Simulation summary

| Compound | Space group | System | Method | Remark | Result |
|---|---|---|---|---|---|
| MgZr₃N₄ | #139 | (100) facet, 9.0 Å film | HSE06 | - | DOS within ~0.2 eV of EF 0.124 states/eV per atom |
| Au2CuSn4 | C2/m | - | r2SCAN+D3(BJ)-ATM | - | DOS within ~0.2 eV of EF 0.319 states/eV per atom |
| WTiSi₂ | #31 | (100) facet, 7.9 Å film | rev-vdW-DF2 | - | DOS within ~0.2 eV of EF 0.760 states/eV per atom |
| Zr₂Rh₂In | #127 | (100) facet, 7.5 Å film | r2SCAN+D3(BJ)-ATM+SOC | - | DOS within ~0.2 eV of EF 0.600 states/eV per atom |
| CaZnSn | #216 | (110) facet, 11.7 Å film | r2SCAN+D3(BJ)-ATM | - | DOS within ~0.2 eV of EF 0.147 states/eV per atom |
| Cu₃Zn | #194 | (10-10) facet, 8.8 Å film | PBEsol | - | DOS within ~0.2 eV of EF 0.325 states/eV per atom |
| HfTiSe₂Te₂ | #8 | atomically thin sheet, 1 layer | rVV10 | - | DOS within ~0.2 eV of EF 0.289 states/eV per atom |
| Sc₄FeGa₃ | #123 | (110) facet, 11.3 Å film | r2SCAN+rVV10 | - | DOS within ~0.2 eV of EF 0.682 states/eV per atom |
| La₃RuSn | #11 | (010) facet, 3.6 Å film | r2SCAN | - | DOS within ~0.2 eV of EF 1.200 states/eV per atom |
| Nb6MoRu | I4/mmm | (100) surface, 11.3 Å film | PBEsol | - | DOS within ~0.2 eV of EF 0.899 states/eV per atom |
| PdAuIn₄ | #123 | - | r2SCAN+D3(BJ)-ATM | - | DOS within ~0.2 eV of EF 0.324 states/eV per atom |
| CaPtSiGe₂ | #107 | (100) facet, 8.7 Å film | PBEsol | doubtful | DOS within ~0.2 eV of EF 0.381 states/eV per atom |
| Hf₃SiN | #63 | (110) facet, 12.9 Å film | r2SCAN+SOC | - | DOS within ~0.2 eV of EF 0.561 states/eV per atom |
| Ru2Ir3Co2 | C2/m | (100) surface, 8.7 Å film | r2SCAN | - | DOS within ~0.2 eV of EF 1.119 states/eV per atom; DOS spin polarization near EF -17.62 %; maximum spin magnetic moment on a single atom 2.052 μ_B |
| Pd7AlGe2 | I4/mmm | (100) surface, 8.0 Å film | LDA | - | DOS within ~0.2 eV of EF 0.377 states/eV per atom |
| Ta₃Au | #123 | - | mBEEF | - | DOS within ~0.2 eV of EF 0.832 states/eV per atom; mean Fermi velocity ⟨vF⟩ 3.961 10⁵ m/s |
| HfPd2Au | P4/mmm | (110) surface, 7.3 Å film | HSE12s | - | DOS within ~0.2 eV of EF 0.376 states/eV per atom |
| Sc3Ru2Ni | P4/mmm | (110) surface, 9.0 Å film | PBEsol | - | DOS within ~0.2 eV of EF 0.785 states/eV per atom |
| YZr₅N₆ | #12 | (010) facet, 9.7 Å film | MS-PBEl | - | DOS within ~0.2 eV of EF 0.328 states/eV per atom |
| Ti₄MnSe₈ | #216 | (001) facet, 5.2 Å film | PBEsol | - | DOS within ~0.2 eV of EF 0.791 states/eV per atom; DOS spin polarization near EF 64.68 %; maximum spin magnetic moment on a single atom 4.098 μ_B |
| half-Heusler ZrNiBi | - | - | r2SCAN | - | DOS within ~0.2 eV of EF 0.612 states/eV per atom; mean Fermi velocity ⟨vF⟩ 4.684 10⁵ m/s |
| Fe₂Pt₄Ni₃ | #12 | - | PBEsol | - | DOS within ~0.2 eV of EF 1.074 states/eV per atom; DOS spin polarization near EF -44.71 %; arithmetic mean of the Voigt and Reuss shear moduli 100.2 GPa; Young's modulus (Voigt–Reuss–Hill average) 264.1 GPa; maximum spin magnetic moment on a single atom 3.006 μ_B; Poisson's ratio (Voigt–Reuss–Hill average) 0.318 |
| IrPt2Sn4 | R-3m | - | HSE06 | - | DOS within ~0.2 eV of EF 0.283 states/eV per atom |
| Ni₃Al | #59 | (001) facet, 12.8 Å film | HSEsol | - | DOS within ~0.2 eV of EF 0.434 states/eV per atom |
| HgCd₂ | #139 | (001) facet, 4.3 Å film | PBEsol | - | DOS within ~0.2 eV of EF 0.510 states/eV per atom |
| ZrCd3 | Pm-3m | (111) surface, 7.5 Å film | r2SCAN | - | DOS within ~0.2 eV of EF 0.943 states/eV per atom |
| CoAgAl2 | P-3m1 | - | r2SCAN-L | - | DOS within ~0.2 eV of EF 0.424 states/eV per atom; DOS spin polarization near EF -8.97 %; maximum spin magnetic moment on a single atom 0.935 μ_B |
| HfZrMo | #107 | - | HSEsol | - | DOS within ~0.2 eV of EF 1.136 states/eV per atom; mean Fermi velocity ⟨vF⟩ 3.691 10⁵ m/s |
| WIr₃ | #221 | (111) facet, 8.9 Å film | SOGGA | - | DOS within ~0.2 eV of EF 0.633 states/eV per atom |
| TiPd₇ | #139 | (100) facet, 7.7 Å film | r2SCAN | - | DOS within ~0.2 eV of EF 0.702 states/eV per atom |
| SrRhNiSb2 | P4/nmm | - | HSE06 | - | DOS within ~0.2 eV of EF 0.494 states/eV per atom |
| BaNi₂Si | #166 | - | N12 | - | DOS within ~0.2 eV of EF 0.815 states/eV per atom; mean Fermi velocity ⟨vF⟩ 3.872 10⁵ m/s |